Computed values

## sublimation Ga2(C2H7N2)2H4(s) → Ga2(C2H7N2)2H4(g) (C2H7N2 has SMILES CN(C)[NH-]), molecular crystal, space group Cc, 2 formula units per primitive cell
rev-vdW-DF2 results
remark: this method missed its lab check on differences between like compounds; probably too high, as the crystal has no thermal expansion or disorder
sublimation entropy ΔS_sub at 298 K and 1 bar: 210 J/(mol K)

## solid Ti(C5H4SiMe3)(C7H7) (C5H4SiMe3 has SMILES C[Si](C)(C)c1cc[cH-]c1, C7H7 has SMILES C1=CC=C[CH-]C=C1), molecular solid, P21/c, 4 f.u. per primitive cell, assumed isostructural with the zirconium analogue
rev-vdW-DF2 results
remark: this method missed its lab check on differences between like compounds; probably too high, as the crystal has no thermal expansion or disorder
sublimation entropy ΔS_sub at 298 K and 1 bar: 220 J/(mol K)

## sublimation 1/2 Al2(C6H11O)2Cl4(s) → AlC6Cl2H11O(g) (C6H11O has SMILES [O-]C1CCCCC1), molecular crystal, space group P-1, Z = 1 in the primitive cell
rev-vdW-DF2 results
remark: this method missed its lab check on differences between like compounds; probably too high, as the crystal has no thermal expansion or disorder
sublimation entropy ΔS_sub at 298 K and 1 bar: 229 J/(mol K)

## HfCl4 sublimation, 1D chain structure, P2/c, 2 f.u. per primitive cell
rev-vdW-DF2 results
remark: this method missed its lab check on differences between like compounds; probably too high, as the crystal has no thermal expansion or disorder
sublimation entropy ΔS_sub at 298 K and 1 bar: 189 J/(mol K)

## the sublimation 1/2 Cu2(iPr-guan)2(s) → CuC9H20N3(g), molecular crystal, space group C2221, 2 formula units per primitive cell
rev-vdW-DF2 results
remark: this method missed its lab check on differences between like compounds; probably too high, as the crystal has no thermal expansion or disorder
sublimation entropy ΔS_sub at 298 K and 1 bar: 237 J/(mol K)

## volatilization of 2 formula units of crystalline WSF4 as one W2F8S2 molecule, chain structure, space group Pca21, 8 formula units per primitive cell
rev-vdW-DF2 results
remark: this method missed its lab check on differences between like compounds; probably too high, as the crystal has no thermal expansion or disorder
sublimation entropy ΔS_sub at 298 K and 1 bar: 193 J/(mol K)

## the sublimation 1/2 Al2(NHtBu)2Cl4(s) → AlC4Cl2H10N(g), molecular crystal, space group P21/c, 2 formula units per primitive cell, hypothetical packing copied from the Ga analogue
rev-vdW-DF2 results
remark: this method missed its lab check on differences between like compounds; probably too high, as the crystal has no thermal expansion or disorder; a very soft mode may overstate the entropy and pressure
sublimation entropy ΔS_sub at 298 K and 1 bar: 222 J/(mol K)

## the sublimation 2 ZnCl2(s) → Zn2Cl4(g), layered structure, space group P42/nmc, 2 formula units per primitive cell
rev-vdW-DF2 results
remark: this method missed its lab check on differences between like compounds; probably too high, as the crystal has no thermal expansion or disorder
sublimation entropy ΔS_sub at 298 K and 1 bar: 216 J/(mol K)

## solid Ru(C4H6)(CO)3 (C4H6 has SMILES C=CC=C), molecular crystal, space group Pnma, 4 formula units per primitive cell, hypothetical packing copied from the Fe analogue
rev-vdW-DF2 results
remark: this method missed its lab check on differences between like compounds; probably too high, as the crystal has no thermal expansion or disorder
sublimation entropy ΔS_sub at 298 K and 1 bar: 188 J/(mol K)

## sublimation Sb2Cl10(s) → Sb2Cl10(g) (SMILES [Cl][Sb-]1([Cl])([Cl])([Cl])[Cl+][Sb-]([Cl])([Cl])([Cl])([Cl])[Cl+]1), molecular solid, P21/c, 4 f.u. per primitive cell
rev-vdW-DF2 results
remark: this method missed its lab check on differences between like compounds; probably too high, as the crystal has no thermal expansion or disorder
sublimation entropy ΔS_sub at 298 K and 1 bar: 201 J/(mol K)

## the sublimation PbBr2(s) → PbBr2(g), chain structure, space group Pnma, 4 formula units per primitive cell
rev-vdW-DF2 results
remark: this method missed its lab check on differences between like compounds; probably too high, as the crystal has no thermal expansion or disorder; the crystal's vibrations may need more k-points
sublimation entropy ΔS_sub at 298 K and 1 bar: 182 J/(mol K)

## solid Ta(C2H6Te)Cl5 (C2H6Te has SMILES C[Te]C), molecular crystal, space group Cmc21, 2 formula units per primitive cell
rev-vdW-DF2 results
remark: this method missed its lab check on differences between like compounds; probably too high, as the crystal has no thermal expansion or disorder
sublimation entropy ΔS_sub at 298 K and 1 bar: 206 J/(mol K)

## solid Mo(C5H12N2S)(CO)5 (C5H12N2S has SMILES CN(C)C(=S)N(C)C), molecular crystal, space group P21/c, 4 formula units per primitive cell
rev-vdW-DF2 results
remark: this method missed its lab check on differences between like compounds; probably too high, as the crystal has no thermal expansion or disorder
sublimation entropy ΔS_sub at 298 K and 1 bar: 258 J/(mol K)

## crystalline Mo(C6H6)2, molecular crystal, space group Pa-3, 4 formula units per primitive cell, hypothetical packing copied from the Cr analogue
rev-vdW-DF2 results
remark: this method missed its lab check on differences between like compounds; probably too high, as the crystal has no thermal expansion or disorder; the crystal wasn't fully relaxed
sublimation entropy ΔS_sub at 298 K and 1 bar: 176 J/(mol K)

## solid In(C5H10NOS)3 (C5H10NOS has SMILES CCN(CC)C(=O)[S-]), molecular solid, P-1, 2 f.u. per primitive cell
rev-vdW-DF2 results
remark: this method missed its lab check on differences between like compounds; probably too high, as the crystal has no thermal expansion or disorder; a very soft mode may overstate the entropy and pressure
sublimation entropy ΔS_sub at 298 K and 1 bar: 318 J/(mol K)

## solid Sn(C5H8NS2)(Me)2Cl (C5H8NS2 has SMILES S=C([S-])N1CCCC1), molecular solid, P-1, 2 f.u. per primitive cell
rev-vdW-DF2 results
remark: this method missed its lab check on differences between like compounds; probably too high, as the crystal has no thermal expansion or disorder
sublimation entropy ΔS_sub at 298 K and 1 bar: 235 J/(mol K)